DFT results

Within Boltzmann transport at a constant relaxation time (r2SCAN's bands fitted to HSE06's, with spin-orbit coupling), CdBaTe2 [Pnma] (temperature: 300, bands: hse06, doping: 19) is found to have a Seebeck coefficient with 10¹⁹ holes per cm³ at 300 K from the bands alone of 260 μV/K, a conductivity mass with 10¹⁹ holes per cm³ at 300 K of 0.61 mₑ, a complexity factor with 10¹⁹ holes per cm³ at 300 K of 1.3, a peak power factor with holes at 300 K for 10 fs of 4.2 μW/(cm K²), a peak power factor with holes at 300 K for 10 fs along the best axis of 9.4 μW/(cm K²) and a ratio of the best axis's peak power factor with holes at 300 K to the worst axis's at that doping of 7.9.